Computed values

compound & space group & case & functional & ionization potential [eV] \\
\hline
FrLiMgTe2 & I-4m2 & (100) surface, 13.9 Å film & DFT (PBEsol) & 4.65 \\
Al2 As5 B2 In1(010) surface & Cm & thickness t = 3.8 Å & r2SCAN meta-GGA & 5.59 \\
Cd1 Pb2 Se4 Sn1(11-20) surface & R3m & thickness t = 10.5 Å & DFT (PBEsol) & 4.64 \\
Ga4GeSb2Te & I-42m & (100) surface, 9.0 Å film & DFT-LDA & 4.38 \\
MgPbF6 & R-3 & (11-20) surface, 5.3 Å film & HSE12 & 11.48 \\
Br1 H1 O1 Sr1(11-20) surface & P63mc & thickness t = 10.4 Å & WC & 6.09 \\
Ba1 O6 Sr5(010) surface & C2/m & thickness t = 11.0 Å & HSE06 hybrid DFT & 3.83 \\
Ga1 In1 N1 Sb1(100) surface & Pmn21 & thickness t = 9.6 Å & r2SCAN meta-GGA & 4.89 \\
Cs1 H1 Se1 & - & (100) surface slab, ~10 Å thick, indexed on the ordered crystal's axes, outermost Cs replaced by Tl & HISS+SOC & 5.49 \\
Ge1 Sb1 V1(100) surface & P4/nmm & thickness t = 3.6 Å & HSEsol & 4.54 \\
Ba2AuCuAs2 & P-6m2 & (11-20) surface, 11.0 Å film & DFT (PBEsol) & 3.40 \\
Mg1 S3 Zn2(100) surface & Cmc21 & thickness t = 5.8 Å & HISS & 7.64 \\